DFT results

Q: What does SevenNet-l3i5 (machine-learned potential) give for Nb2WMo6 (C2/m)?
A: The energy of formation is -0.08 eV per atom.

Q: What does SevenNet-0 (machine-learned potential) give for MgZn5SiO8 (Immm)?
A: The volume is 10.4 Å³ per atom.

Task: estimate the hybrid DFT (HSE06) result for CuAlSSe (Cc) (P1 ordering, 67% unlike pairs).
Answer: energy relative to the I212121 order -3.486 meV/atom

Task: estimate the SevenNet-l3i5 (machine-learned potential) result for Co4PtAl5 (P4/mmm).
Answer: volume 12.2 Å³ per atom

Task: estimate the rVV10 result for Si7C5Ge2 (R3m).
Answer: volume 14.0 Å³ per atom

Task: estimate the DFT-PBEsol result for trirutile MgBi2O6 (+1% (001) biaxial strain).
Answer: volume 13.0 Å³ per atom

Task: estimate the hybrid DFT (HSE06) result for CuAgSbO3 (Pc).
Answer: energy of formation -0.77 eV per atom

Q: What does HSE06+D3 give for CO2 (Pa-3) (at 6 GPa)?
A: The computed band gap is 9.08 eV.